gaseous W(CO)5, name: pentacarbonyltungsten by ωB97M-V//ωB97X-D3(BJ) => adiabatic electron affinity 2.07 eV
cubic scandium oxide in Ia3̄, cubic, cadmium-on-scandium substitution, 8a site, 6-fold coordinated by O, average neighbour distance 2.12 Å, at the chemical potentials giving the lowest formation energy, μ_Cd = -1.42 eV and μ_Sc = -8.01 eV referenced to the elements by r2SCAN with HSE06 band edges (remark: a lower state may be missing; not checked against measurements) => formation energy at the VBM for charge state -1 3.00 eV, ΔH_f (E_F = E_VBM + E_g/2) 0.16 eV
clean tungsten-terminated WC(0001) surface, etch step CH3Cl(g) → CH3 (on 3 W) + Cl (on 3 W) (CH3Cl breaking its C-Cl bond), 0.88 nm² slab cell by RPBE//r2SCAN+rVV10 (remark: not checked against measurements) => intrinsic barrier from the adsorbed state 0.34 eV, ΔE_TS (relative to the separated reactants) 0.29 eV, backward reaction barrier 2.86 eV
amorphous gallium-zinc oxide (2:1 Ga:Zn), Ga atom (bonded to 4 O at 1.83 to 1.90 Å) (the highest in coupling of 3 such), defect-free quenched configuration #6 by LAK on r2SCAN geometries (remark: such values missed their lab check; a learned potential made the glass) => ⁷¹Ga QCC (C_Q) 13.1 MHz
uncovered Cu(111) surface, reaction W(CO)5* → W(CO)4* + CO* (further dissociation; following W(CO)6 → W(CO)5* + CO*; the grafted W is bonded to four Cu of the surface), in-plane supercell area 0.88 nm² by r2SCAN+rVV10 => ZPVE correction to the activation barrier -0.03 eV, zero-point energy correction to the reaction energy -0.04 eV
solid SrF₂ in Fm-3m, etch reaction SrF2(s) + NH3(g) → SrF(NH2)(g) + HF(g) by r2SCAN+rVV10 => overall reaction energy per atom removed 6.32 eV
ScN in Fm-3m, in tension along [100], other stresses relaxed by r²SCAN => bond distance r_Sc–N (bond with the largest elongation, ε_tensile = 0%) 2.249 Å, bond distance r_Sc–N (bond with the largest elongation, ε_tensile = 1%) 2.271 Å, bond distance r_Sc–N (bond with the largest elongation, ε_tensile = 2.5%) 2.305 Å
reaction Ir(EtCp)(cod)* + O* → Ir(cyclo[CCH2CH2CHCHCH2CH2CH])(EtCp)* + OH* on Ir(211) precovered with 7.7 O per nm², 1.82 nm² cell, cod: 1,5-cyclooctadiene by r2SCAN+rVV10//rev-vdW-DF2 (remark: the same calculation in rev-vdW-DF2 missed its lab check on clean surfaces' barriers; the clean surface was searched harder than the layer; it binds differently on the clean surface; the clean surface's cell may differ in width) => E_TS(covered) − E_TS(clean), both relative to the gas phase 4.13 eV